{"formula": "Ba2SrZr3O9", "sg": "Cmmm", "case": "at 5 GPa", "xc": "r2SCAN", "unit-cell parameter a [Å]": 5.870, "lattice parameter b [Å]": 17.59, "c-axis length [Å]": 4.148, "crystallographic density D_x [g/cm³]": 6.049, "average distance from each atom to its closest neighbor [Å]": 2.239, "average distance from the Zr site to its 6 nearest neighbors [Å]": 2.074}